Computed values

DFT (r2SCAN) run on Zn5Cu4 (I4/mmm, No. 139), Hg_Zn defect (next to 6 Cu and 6 Zn), 1 of 15 replaced finished: unit-cell parameter a = 8.115 Å, c-axis lattice parameter = 3.551 Å, mean distance between the dopant and its 12 nearest neighbours = 2.709 Å, relative change in volume per atom = 2.522 %
HSEsol run on Sn4CaSe6, slab cut parallel to the (100) plane, thickness ≈ 9 Å, indices referred to the ordered cell, Te substituted for the outermost Se finished: calculated band gap = 0.00 eV
LC-ωPBE run on CsBiNb2O7 (Pmc21), N substituting for O (site 4 of 4), 1 in 28 (remark: doubtful) finished: calculated maximum bandgap in the neighbourhood of the Fermi energy = 7.346 eV
DFT-PBEsol run on VMn5Ga4 (P4/mmm), (110) surface, 4.0 Å film (remark: doubtful) finished: E_surf = 1.78 J m⁻²
TM run on TiAgCuAl (P4mm), (110) surface, 8.0 Å film finished: E_vac − EF = 4.12 eV
DFT-PBEsol run on GaIr3Sc2(10-10) slab (P-3m1, No. 164), film thickness 3.8 Å (remark: doubtful) finished: N(E) within ~0.2 eV of EF = 0.382 states/eV per atom
DFT-PBEsol run on Ca7Ba2 (P-31m, No. 162), Hf_Ca defect (next to 6 Ba and 6 Ca), 4.76% Hf-doped finished: N(E) within ~0.4 eV of EF = 1.396 states/eV per atom
DFT (LDA) run on Cs2NaTiF6 (Fm-3m) finished: net spin moment = 0.10 μB per atom
v2-sregTM run on PdRh3Sr2Ge4 (P-4m2, No. 115) finished: N(E) within ~0.4 eV of EF = 0.620 states/eV per atom
DFT-PBEsol run on Pd2PtCo3, slab cut parallel to the (100) plane, thickness ≈ 11 Å, indices referred to the ordered cell, Ir substituted for the outermost Pd finished: calculated band gap = 0.00 eV
r2SCAN+SOC run on Sn3Ge5 (Fmm2, No. 42), Sb_Ge defect (site 2 of 3), 1 of 20 replaced finished: N(E) within ~0.4 eV of EF = 0.137 states/eV per atom
PET-OMAD-S (machine-learned potential) run on MgZn3SSe3 (Cm) finished: formation energy per atom = -0.84 eV/atom
hybrid DFT (HSE06) run on Pt3Ge2 (Cmcm, No. 63), Zr_Pt defect (10-fold site), 1 of 18 replaced finished: ΔE_sub = -0.60 eV
rev-vdW-DF2 run on Ti3Se3S2Te (Cm, No. 8) finished: N(E) within ~0.4 eV of EF = 0.404 states/eV per atom, enthalpy of mixing ΔH_mix from the P31m end members Ti3S5Te and Ti3Se5Te = -6.193 meV per atom
rev-vdW-DF2 run on AsSb4P (Cm) finished: formation energy per atom = 0.08 eV/atom
r2SCAN+rVV10 run on Ni3Pt(100) slab (I4/mmm, No. 139), film thickness 3.6 Å finished: E_vac − EF = 5.25 eV